beta-arsenic telluride (R$\bar{3}$m) by PBE0 (remark: doubtful) => calculated largest E$_g$ near the Fermi energy 1.016 eV, calculated energy gap between occupied and unoccupied states 1.016 eV; vs measured: As2Te3 (C2/m): band gap = 1.0 eV (298 K)
tetragonal Ir$_2$Ni$_2$Cu$_2$AlGa$_5$ (I4mm) by r2SCAN meta-GGA => volume per atom 13.0 A^3/atom
triclinic La-Fe-Al compound LaFeAl$_{11}$ (P$\bar{1}$), neutral antisite La on the Al sublattice (next to 8 Al and 1 Fe), supercell size: 26 atoms by HSE06 hybrid DFT => average DOS within approximately ±0.4 eV of the Fermi level 0.381 states/eV per atom
SnGe4S3Te2 (R3m) by DFT (PBEsol) => lowest optical-branch frequency at the BZ center (negative for an imaginary mode) 37.73 1/cm